Simulation summary

O2 adsorbed on amorphous SiO2 with 2.1 OSiMe3 and 2.1 OH per nm², coverage 0.69 per nm², reacted: CH3O2 (with CH3 from the surface, on Si) by RPBE-D3//r²SCAN+rVV10 (remark: not checked against measurements; one small patch, and a learned potential made the glass; the surface is metastable, as it has a lower form; other products may be lower) -> E_ads for reactive adsorption from the gas phase (negative if exothermic) -1.48 eV
benzaldehyde adsorbed on Si(100)-(2×1), with one Cl on each dimer atom, coverage 0.85 per nm², reacted: its O on 1 Si, 1 of its C on 1 Si, inserted into a surface bond, and in the surface 1 Si-Si bond opened by r²SCAN+rVV10 (remark: not checked against measurements; other products may be lower) -> E_ads for reactive adsorption from the gas phase (negative if exothermic) -0.97 eV
clean monoclinic HfO2(-111) substrate after SiF4 adsorption, coverage 0.76 per nm², reacted: split into SiF3 (on Hf and O) and F (on Hf), 1 Si-F bond opened by HSE06-D3//r²SCAN+rVV10 (remark: not checked against measurements; other products may be lower) -> E_ads for reactive adsorption from the gas phase (negative if exothermic) -2.27 eV
tricarbonyl(2,3-dimethylbutadiene)ruthenium adsorbed on bare Ru(0001), coverage 0.99 per nm², reacted: split into RuC8H10O2 (on Ru) and CO (on Ru), 3 Ru-C bonds opened and 1 Ru-O bond formed by rev-vdW-DF2 (remark: the same calculation in r2SCAN+rVV10 missed its lab check; other products may be lower) -> E_ads for reactive adsorption from the gas phase (negative if exothermic) -3.80 eV